Computed values

- Al₄NiIrRu₄ (P4mm): HSE03 density of states N(E) averaged over approximately EF ± 0.4 eV 0.568 states/eV per atom
- Au₃Ca₂Sr (P4/mmm), (1 1 0) surface plane, 12.9 Å film: HISS E_vac − EF 2.79 eV